Simulation summary

Compound; Space group; observed; Theory; Result
rhodium platinum antimonide Rh2Pt4Sb; #12; -; DFT (r2SCAN); "nearest neighbours (Pt–Pt) 2.72 Å; nearest neighbours (Rh–Sb) 2.74 Å"
dysprosium aluminate; #62; formation enthalpy = -1794.6 kJ/mol (perovskite, 298 K); DFT (r2SCAN); energy of formation -3.67 eV per atom
HfPScTe; #160; -; DFT (r2SCAN); "interband ε2 (3 eV) 12; interband ε2 (5 eV) 8.8"
BaPdAl intermetallic; #129; -; r2SCAN+rVV10; "interband ε2 (0.5 eV) 55; interband ε2 (0.75 eV) 38; interband ε2 (1 eV) 22; interband ε2 (1.25 eV) 22; interband ε2 (1.5 eV) 20; interband ε2 (2 eV) 12"
Sr2CdReO6; C2/m; -; DFT (r2SCAN); "hole mass (along b) 2.0 m_e; hole mass (at 7° from c) 15 m_e"
La3Pd3Zn intermetallic; #63; -; DFT (r2SCAN); resistivity times mean free path along worst axis 31.0 ×10⁻¹⁶ Ω m²
iron vanadium oxide FeV2O6; #15; -; hybrid DFT (HSE06); calculated band gap 1.83 eV
CrPd4Pt intermetallic; #47; -; DFT (r2SCAN); volume 14.8 Å³ per atom
strontium subnitride; #166; -; r2SCAN+rVV10; "absorption of a small sphere in water (400 to 700 nm) 13 μm²/μm³; absorption of a small sphere in water (700 to 1350 nm) 14 μm²/μm³"
Y3Pd5Al; Imma; -; DFT (r2SCAN); energy of formation -0.94 eV per atom
SrLaAg2 intermetallic; #38; -; DFT (r2SCAN); "width of hyperbolic range 0.00 eV; mean interband ε2 from 800 to 2500 nm 37"
Fe4OF6; P-1; -; r2SCAN+U; "energy above hull 37 meV/atom; density 4.62 g/cm³"
As6CCa10O27; #1; -; DFT (r2SCAN); energy of formation -2.50 eV per atom
GdKSe4Si; #4; -; r2SCAN+rVV10; "mean Bader charge (K) 0.84 e; mean Bader charge (Gd) 1.88 e; mean Bader charge (Si) 2.27 e; mean Bader charge (Se) -1.25 e"
TlSn2VF8; P-1; -; hybrid DFT (HSE06); calculated band gap 3.20 eV
In2Sn7 intermetallic; #162; -; DFT (r2SCAN); "wavelength (dip in reflectance) 740 nm; reflectance (dip in reflectance) 83 %"